[rev-vdW-DF2] (101) surface of low cristobalite (SiO2) carrying 2.4 Me3SiO and 2.4 OH groups per nm², band of the antisymmetric C-H stretch of CH3 bonded to Si (5 modes per cell) at the reacting site after the step O-H* + HfCl4 → O-HfCl3* + HCl, simulation cell of 1.6 nm² (remark: such values missed their lab check in r2SCAN+rVV10; one of several forms of this termination; the product may have lower forms): harmonic vibrational frequency (intensity-weighted average) = 3027 cm⁻¹
[HSE06 on r2SCAN geometries] amorphous 3:1:2 indium-gallium-zinc oxide, Zn atom (bonded to 4 O; 2.91 Å from the defect) at interstitial H (charge -1; as a hydroxyl; nearest metals Zn at 2.6 Å, In at 2.8 Å, Ga at 2.8 Å, In at 2.8 Å and Zn at 2.9 Å) (remark: such values missed their lab check; a learned potential made the glass; it may ionize in a larger cell; metals trap two of the electrons, and in HSE06 such forms are almost never as stable as charge +1): ⁶⁷Zn quadrupole coupling C_Q (eQV_zz/h) = -15.6 MHz
[PBEsol + Landauer transport] hcp Ru(0001) / 3.5 H atoms nm⁻² / hcp Ru(0001), stacking from bottom to top, close-packed rows parallel (remark: the same calculation in r2SCAN missed its lab check on sharp joins of pure metals; an idealized interface): RA = 0.0363 fΩ m², average electron reflection coefficient = 5.74 %, G/A (Landauer) = 1.580 ×10¹⁵ S/m²
[LDA on r2SCAN+rVV10 geometries] free-standing (100) AlN slab (bct, P42/mnm) comprising 6 cation layers, 5.3 × 5.3 × 3.1 Å cell setting, 2×1 lateral supercell, uptake of 3 H2O per 33 Å² of each surface (remark: not checked against measurements): energy relative to bulk wurtzite (P63mc) and isolated H2O at 0 K = -277.7 meV per cation, polymorph energy of the parent crystal versus bulk wurtzite (P63mc) = 81.2 meV per cation
[r2SCAN] amorphous oxide of Ga and Zn in the atomic ratio 1:5, O atom (bonded to 1 Ga and 2 Zn; 1.67 Å from the defect) at interstitial H (charge +1; as a hydroxyl; nearest metals Zn at 2.5 Å, Ga at 2.5 Å, Zn at 2.5 Å, Zn at 2.6 Å and Zn at 2.7 Å) (remark: not checked against measurements; a learned potential made the glass; without the cell's charged background, about 0.2 eV higher per unit of positive charge; with the core hole its sign may differ): initial-state chemical shift of the O 1s binding energy from its mean in the defect-free film = -0.29 eV, initial-state chemical shift of the O 1s XPS binding energy from the same atom's defect-free value = 0.12 eV
[r2SCAN ΔSCF on r2SCAN+rVV10 geometries] Ir(111)-(2×2) with 0.25 ML of O in fcc sites, N atom (in C4H12N2Si; bonded to 2 C and Si) of reacted SiH2(NMe2)2 (split into C4H12N2Si (on Ir and O), H (on O) and H (on Ir)), coverage 0.98 × 10¹⁴ cm⁻² (remark: not checked against measurements; other products may be lower): core-level N 1s binding-energy shift (relative to N bonded to 2 C and Si in gaseous SiH2(NMe2)2, after adding the adsorbate-free surface's work function) = -0.06 eV, initial-state part of the N 1s shift (relative to N bonded to 2 C and Si in gaseous SiH2(NMe2)2, after adding the adsorbate-free surface's work function) = 1.78 eV, final-state (screening) part of the N 1s shift (relative to N bonded to 2 C and Si in gaseous SiH2(NMe2)2, after adding the adsorbate-free surface's work function) = -1.84 eV
[HSE06 + one-dimensional multiphonon theory] 2H-MoS2 in P63/mmc, C on S's site, net spin 0 μB at charge 0 and 1 μB at charge -1 (remark: other routes probably dominate; such values missed their lab check badly, and real capture can be far faster): σn(T = 300 K) for direct multiphonon capture of an electron at a defect of charge 0 = 3.9e-18 cm², σn(T = 150 K) for direct multiphonon capture of an electron at a defect of charge 0 = 7.3e-19 cm², σn(T = 450 K) for direct multiphonon capture of an electron at a defect of charge 0 = 7.8e-18 cm², direct multiphonon rate coefficient for electron capture at T = 300 K into the defect with initial charge q = 0 = 3.4e-11 cm³/s, activation energy of the electron capture cross-section near 300 K, charge state 0 = 0.05 eV, direct multiphonon-emission cross section for valence-band hole capture at 300 K, q = -1 = 2.2e-18 cm²
[ωB97X-D3(BJ)] gas-phase protolysis Ru(MeCp)2 + CH3OH → Ru(CH3O)(MeCp) + MeCpH, MeCpH: 1-methylcyclopentadiene: length of the reacting Ru–C bond in the first reactant = 2.16 Å, MBO of the reacting Ru–C bond in reactant 1 = 2.42, first reactant's Hirshfeld charge on ruthenium = 0.30 e, reacting H-O bond distance in reactant 2 = 0.96 Å, BO_Mayer(H–O) of the reacting bond in reactant 2 = 0.98